## Ge₂Au₂Te₅ in P-3m1, P-3m1 order with 0% unlike pairs
PBEsol results
ΔEf: -0.07 eV per atom

## ordered In₀.₈₇₅Al₀.₁₂₅As in Pmm2, +1.5% biaxial strain in the (001) plane
r2SCAN results
average volume per atom: 28.1 Å³/atom

## SnAl₆ZnN₈ in Pm, -3% uniaxial strain along [010]
PBE results
average volume per atom: 11.2 Å³/atom

## Ir₃VZr₂Si₃ in Amm2
PBE results
mass per unit volume: 10.65 g/cm³
average distance from each atom to its closest neighbor: 2.523 Å
length of lattice vector a: 3.927 Å
length of lattice vector b: 10.89 Å
cell parameter along the c axis: 6.519 Å
average distance from the Ir site to its 12 nearest neighbors: 2.794 Å